Simulation summary

* Rb4CuSi2O7 [P-1, triclinic]: DFT-r2SCAN net magnetic moment 0.0 μB per atom
* La3Ag8Al3 [C2/m, monoclinic]: DFT-r2SCAN net magnetic moment 0.0 μB per atom
* In2SeS [R3m, rhombohedral]: optB86b-vdW net magnetic moment 0.0 μB per atom
* Fe2Pd5 [C2/c, monoclinic]: DFT-r2SCAN net magnetic moment 1.2 μB per atom
* Ta4AlC3 MAX phase: DFT-r2SCAN net magnetic moment 0.0 μB per atom
* Nb3Ni2 [I4/mmm, tetragonal]: r²SCAN+rVV10 net magnetic moment 0.0 μB per atom
* Y3Sc5O12 [Ia-3d]: DFT-r2SCAN net magnetic moment 0.0 μB per atom
* Mn13Al4Sb2Si2O28 [C2/m, monoclinic]: r²SCAN+U (remark: the magnetic order is undecided) net magnetic moment 0.1 μB per atom